Computed values

| Formula | Space group | Case | Theory | Remark | Result |
|---|---|---|---|---|---|
| B19 TiPt | - | (110) face, 4.7 Å thin film | DFT-HSE06 | - | calculated band gap 0.00 eV |
| MgScRhPt | F-43m, cubic | (110) face, 6.7 Å thin film | DFT-PBEsol | - | surface energy 1.63 J/m² |
| Sc$_5$HfZn$_6$ | - | slab model of the (010) surface, around 14 Å thick, {110} surface in the parent cubic setting, substitutional Lu on the outermost Sc sites | vdW-DF | - | density of states within about 0.2 eV of the Fermi level 1.018 states/eV per atom |
| CoPd | P-3m1 | - | DFT-r2SCAN | - | volume 13.1 Å³ per atom |
| Sc$_5$CN$_4$ | I4/m, tetragonal | (001) face, 9.0 Å thin film | DFT-PBEsol | - | work function 4.15 eV |
| SrY3Zn4 | P4/mmm | neutral Sr-on-Y antisite (site 1 of 3), 32-atom cell | DFT-r2SCAN | - | density of states within about 0.4 eV of the Fermi level 0.683 states/eV per atom |
| chromium sesquioxide (Cr$_2$O$_3$) | Immm, orthorhombic | (010) face, 7.7 Å thin film | TPSS | not the ground state | largest spin moment on one atom 2.862 μB |
| Pd3Se | Cmcm | (100) surface, 3.8 Å film | optB88-vdW | - | density of states within about 0.2 eV of the Fermi level 0.976 states/eV per atom |